Calculated properties

Cd$_{7}$S$_{2}$Se$_{3}$Te$_{2}$ [Cm, no. 8], I-for-Te substitution (site 1 of 2), 1 of 6 replaced | r2SCAN+D3(BJ)-ATM+SOC (remark: doubtful: it includes the strain energy of another functional's geometry) | substitution energy 0.5 eV
Co$_{3}$Pt$_{2}$Ni$_{3}$ [P$\bar{4}$m2, no. 115], Zn-for-Co substitution (next to 2 Co, 6 Ni and 4 Pt), 1 of 12 replaced | r2SCAN (remark: doubtful: it includes the strain energy of another functional's geometry) | substitution energy -0.5 eV
Sc$_{2}$CoAl$_{4}$Ge$_{2}$ [I4/mmm, no. 139], In-for-Ge substitution, 1 of 8 replaced | HSE06 | substitution energy 1.1 eV
Zn$_{2}$HfO$_{4}$ [Imma, no. 74], B-for-Zn substitution (4-fold site), 1 of 8 replaced | BEEF-vdW (remark: doubtful: it includes the strain energy of another functional's geometry) | substitution energy 2.0 eV
NbSn$_{3}$S$_{8}$ [P3m1, no. 156], I-for-S substitution (site 3 of 8), 1 of 24 replaced | LDA (remark: doubtful: it includes the strain energy of another functional's geometry) | substitution energy 0.3 eV
BaPtBi [P$\bar{6}$m2, no. 187], Cs-for-Ba substitution, 1 of 8 replaced | r2SCAN+SOC (remark: doubtful: it includes the strain energy of another functional's geometry) | substitution energy 2.1 eV
ordered Ga$_{0.75}$Al$_{0.25}$N [Pmm2, no. 25], C-for-N substitution (next to 1 Al and 3 Ga), 1 of 16 replaced | MACE-MPA-0+D3(BJ) (machine-learned potential) | substitution energy 3.1 eV
CaAuGa$_{6}$ [P4/mmm, no. 123], Cu-for-Au substitution, 1 of 4 replaced | r2SCAN | substitution energy 0.3 eV
LaIrNi$_{2}$ [R3m, no. 160], Fe-for-Ir substitution, 1 of 8 replaced | r2SCAN | substitution energy 1.1 eV
Hf3S4Te2 [P3m1], Nb substituting for Hf (site 2 of 3), 1 in 12 | HSE06+D3(BJ) | substitution energy 2.9 eV
Mn$_{2}$Ni$_{3}$Si [P6$_{3}$/mmc, no. 194], In-for-Si substitution, 1 of 6 replaced | r2SCAN | substitution energy 2.2 eV
Hf$_{2}$ZrIrN [Cmcm, no. 63], Sn-for-Ir substitution, 1 of 6 replaced | OFR2 (remark: doubtful: it includes the strain energy of another functional's geometry) | substitution energy 1.8 eV
Ti3HfCN3 [Pm-3m], Sn substituting for Hf, 1 in 4 | PBEsol | substitution energy 6.3 eV
CaPd$_{2}$PAs [I4mm, no. 107], Sn-for-As substitution, 1 of 9 replaced | SevenNet-l3i5 (machine-learned potential) | substitution energy 0.4 eV
Cu3AsS4 [P-43m], F substituting for S, 1 in 16 | PBEsol | substitution energy -1.8 eV
Rb$_{2}$BaSn$_{2}$Se$_{4}$ [C2/m, no. 12], P-for-Se substitution (6-fold site), 1 of 12 replaced | r2SCAN | substitution energy 2.0 eV
Hf$_{2}$MnB$_{2}$ [P4/mbm, no. 127], Re-for-Mn substitution, 1 of 6 replaced | PBEsol | substitution energy -0.4 eV
ZrCuSi$_{2}$ [P4/nmm, no. 129], Li-for-Cu substitution, 1 of 8 replaced | optB88-vdW (remark: doubtful: it includes the strain energy of another functional's geometry) | substitution energy -0.1 eV
Fe$_{4}$Al$_{3}$Si [P4/mmm, no. 123], In-for-Al substitution (14-fold site), 1 of 12 replaced | MACE-MPA-0 (machine-learned potential) | substitution energy 2.1 eV
TaNbCo$_{3}$Cu [R3m, no. 160], Ti-for-Ta substitution, 1 of 4 replaced | PET-OMat-S (machine-learned potential) | substitution energy -0.3 eV
cubic Laves phase LaAl$_{2}$, In-for-Al substitution, 1 of 16 replaced | LDA (remark: doubtful: it includes the strain energy of another functional's geometry) | substitution energy 0.0 eV
BaV$_{3}$O$_{8}$ [P2$_{1}$/m, no. 11], Sr-for-Ba substitution, 1 of 4 replaced | PBEsol | substitution energy 0.5 eV
Sr2Cu3InSn4 [C222], La substituting for Sr, 1 in 6 | HSE06 | substitution energy -0.7 eV
Mg$_{2}$Au$_{3}$Bi [P4/mmm, no. 123], As-for-Bi substitution, 1 of 4 replaced | MS1 (remark: doubtful: it includes the strain energy of another functional's geometry) | substitution energy 0.5 eV